Simulation summary

reaction Ru(C2H5)Cp(CO)2* → Ru(C2H4)Cp(CO)2* + H* on Ru(0001) precovered with 10.1 H per nm², 1.59 nm² of surface per periodic cell by optB88-vdW//rev-vdW-DF2 (remark: the same calculation in rev-vdW-DF2 missed its lab check on clean surfaces' barriers; the search may have missed a lower arrangement of the layer) → forward activation barrier from the adsorbed reactant 0.92 eV, transition-state level on the energy profile, with the gas-phase reactant as zero -1.46 eV, transition-state destabilization relative to the clean surface, both energies referenced to the gas (positive = less stable) 0.42 eV
surface reaction MoO2_ads → MoO_ads + O_ads on Mo(321) with 16.2 × 10¹⁴ cm⁻² of preadsorbed Si, 1.11 nm² of surface per periodic cell by rev-vdW-DF2 (remark: this method missed its lab check on clean surfaces' barriers; the surface itself rearranges; the barrier may be far too high, as the path may not begin at the reactant's lowest pose; the saddle has no imaginary mode on a rigid slab) → forward activation barrier from the adsorbed reactant 1.51 eV